PET-MAD corrected by r2SCAN, by heating in classical dynamics predicts that AlPO4 (P31) (temperature: 1200) has a temperature of the first symmetry change of the time-averaged structure in molecular dynamics with a DFT-corrected potential of 188 K.
PET-MAD corrected by r2SCAN, by heating in classical dynamics gives TlPaWO6 (Ima2) (temperature: 1200) a temperature of the first symmetry change of the time-averaged structure in molecular dynamics with a DFT-corrected potential of 262 K.